Simulation summary

RuGdAsO in P4/nmm, #129; HSE06; calculated E_gap: 0.0 eV
VTiS3 in P21/m, #11; HSE06; calculated E_gap: 0.5 eV
FePt in C2/m; HSE06; calculated E_gap: 0.0 eV; vs lab value: FePt (P4/mmm): band gap = 0 eV (metallic, no gap)
IrCaB in P-6m2, #187; r2SCAN; calculated E_gap: 0.0 eV
δ-TaN; HSE06; calculated E_gap: 0.0 eV; vs lab value: band gap = 0 eV (NaCl type, a metal, no gap)
Al2La4S in C2/m, #12; r2SCAN; calculated E_gap: 0.0 eV
Bi3BS6 in Cmc21, #36; HSE06; calculated E_gap: 2.0 eV
PaLa3Rb4Te8 in R-3m, #166; r2SCAN+rVV10; calculated E_gap: 0.0 eV
N4H4 in Pmna, #53; HSE06; calculated E_gap: 5.5 eV
Sc3Tl2NaF12 in R-3m, #166; HSE06; calculated E_gap: 6.5 eV
Co2ZnNaF8 in Cmmm, #65; HSE06; calculated E_gap: 0.6 eV
KNpS2O8 in P-1, #2; HSE06; calculated E_gap: 4.1 eV
In2Pd2Mg7 in Immm, #71; r2SCAN; calculated E_gap: 0.0 eV
KMgPdCl6 in C2; HSE06; calculated E_gap: 1.8 eV
NpTb2N4 in Pbam, #55; HSE06 (remark: 4f levels left out); calculated E_gap: 2.2 eV
RuMnSrAs2 in I-4m2, #119; HSE06; calculated E_gap: 0.0 eV
monoclinic NiMg2H4; HSE06; calculated E_gap: 2.5 eV; vs lab value: band gap = 1.68 eV (low-temperature monoclinic, powder, resistivity and reflection)
C10H22MgN4O16P4 in P-1, #2; HSE06; calculated E_gap: 5.8 eV
Ta2RhPt in I4/mmm; r2SCAN; calculated E_gap: 0.0 eV
Sc2O2Se in I4/mmm, #139; r2SCAN; calculated E_gap: 1.5 eV
CsCdNpSe3 in Cmcm; HSE06; calculated E_gap: 2.0 eV
NaTcO5P in C2/c, #15; HSE06; calculated E_gap: 2.6 eV
AgBaSeBr in R-3m, #166; HSE06; calculated E_gap: 2.5 eV
Lu2EuSe3 in P-3m1, #164; HSE06; calculated E_gap: 0.0 eV
Na3TlTe2O6 in P-3, #147; HSE06; calculated E_gap: 3.7 eV
NiTb2As2 in P63/mmc, #194; HSE06 (remark: 4f levels left out); calculated E_gap: 0.0 eV
InAcLi2S4 in I-42m, #121; r2SCAN; calculated E_gap: 2.9 eV
CdAgCs2F6 in I4/mmm, #139; HSE06; calculated E_gap: 2.4 eV
SnIn4S8 in R3m, #160; HSE06; calculated E_gap: 1.2 eV; vs lab value: SnIn4S8 (cubic, Fd-3m): optical gap = 2.08 eV (powder, 298 K, diffuse reflectance Tauc plot)
RuHf8Te6 in Pmmn, #59; HSE06; calculated E_gap: 0.0 eV
CrZnMg30O32 in P4/mmm, #123; r2SCAN+U; calculated E_gap: 1.4 eV
CsScGeS4 in P21/m; HSE06; calculated E_gap: 2.7 eV